{"compound": "thermal ALD of RuSi on Ru/Si-terminated CsCl-type RuSi(110) from RuH2(PF3)4, then SiH3Cl", "system": "doses: 10 Pa for 2 s then 100 Pa for 10 s, with 5 s purges", "method": "a mean-field microkinetic model on r2SCAN+rVV10//rev-vdW-DF2 (worse than guessing on published processes)", "remark": "this model missed its lab check; growth from the precursor alone may be false; some by-products' volatility is assumed; saturation is unsure, as dense layers rebuild the surface; unlimited, CVD-like growth from an endless supply of gas, off the film's composition; the precursor alone deposits more if its residues can form a compound; not yet steady", "net per-cycle Ru growth at 400 °C [atoms/nm²]": 1.5, "net per-cycle Si growth at 400 °C [atoms/nm²]": 2.2}
{"compound": "thermal ALD of ruthenium on Ru(10-15) with RuCp(CO)2Et as the precursor and O2 as the co-reactant", "system": "doses: 10 Pa for 2 s then 100 Pa for 10 s, with 5 s purges", "method": "a mean-field microkinetic model on RPBE//rev-vdW-DF2 (worse than guessing on published processes)", "remark": "this model missed its lab check; every site acts as a step edge in the model; the precursor already loosens a ligand as it lands; the model has no sink for the precursor's carbon, so any that stays limits growth; saturation is unsure, as dense layers rebuild the surface; etching; that may be false, as this functional puts deposition too far uphill; the outcome rests on a by-product's vapour pressure, which is very unsure; etching may be this functional's error", "net per-cycle Ru growth at 400 °C [atoms/nm²]": -22000}